Computed values

[r2SCAN] intergranular diffusion of C along the Σ5 (001) twist grain boundary of fcc Cu (remark: this method missed its lab check; may depend on the cell's width): C_i migration barrier, [-130] direction = 0.69 eV
[r2SCAN] C diffusion along the coincidence interface of Ir(111) with Ti-terminated TiN(111), matched at 16:13 surface cells, rotated by 13.9°, TiN strained by 0.8% and 0.8% (remark: this method missed its lab check; an idealized interface): C_i migration barrier, [-101] direction = 2.74 eV, C_i migration barrier, [1-21] direction = 2.74 eV
[r2SCAN] interfacial diffusion of C at the Cu(111)/Ru(0001) coincidence interface, 13:12 coincidence cell, rotation angle 16.1°, Ru strained by -2.7% and -2.7% (remark: this method missed its lab check; an idealized interface): C_i migration barrier, [-101] direction = 1.08 eV, C_i migration barrier, [1-21] direction = 1.08 eV
[PBEsol] grain boundary diffusion of C along the Σ5 (310)[001] symmetric tilt grain boundary in fcc Au (remark: the same calculation in r2SCAN missed its lab check): C_i migration barrier, [001] direction = 0.47 eV, C_i migration barrier, [1-30] direction = 0.62 eV